Calculations on cubic Pd7Ni (No. 225) (spin-paired calculation) with mBEEF yield a density of states within about 0.4 eV of the Fermi level of 1.758 states/eV per atom.

With HSE06+D3(BJ), we obtain for Ag8CuSn3 (P3m1) (remark: doubtful) a density of states within about 0.4 eV of the Fermi level of 0.233 states/eV per atom.

Calculations on tetragonal LaCuSb2O7Cl (No. 123) (6 GPa) with MS0 (remark: doubtful: the run may have ended in a false, metastable or unconverged electronic or spin state) yield a density of states within about 0.4 eV of the Fermi level of 0.206 states/eV per atom and a largest spin moment on one atom of 0.000 μB.

Calculations on TaMo3Se8 (P-6m2) with r2SCAN+D3(BJ) yield a density of states within about 0.4 eV of the Fermi level of 0.195 states/eV per atom.

Calculations on trigonal Ti3TaAl2N2 (No. 164) (ordered P-3m1 structure with 0% unlike-atom pairs) with TM yield a density of states within about 0.4 eV of the Fermi level of 0.381 states/eV per atom.

With r2SCAN, we obtain for orthorhombic Hf4CoNi3Si4 (No. 25) (constrained to the V4CoNi3Si4 lattice) a density of states within about 0.4 eV of the Fermi level of 0.413 states/eV per atom.

Calculations on Fe6GaAl5 (Cmmm) (no spin) with PBEsol yield a density of states within about 0.4 eV of the Fermi level of 1.387 states/eV per atom and an energy relative to the ferromagnetic start of 29.30 meV per Fe atom.

Calculations on tetragonal Co4Si (No. 87) (ferromagnetic (001) planes stacked antiferromagnetically) with MVS yield a density of states within about 0.4 eV of the Fermi level of 1.597 states/eV per atom and a largest spin moment on one atom of 0.875 μB.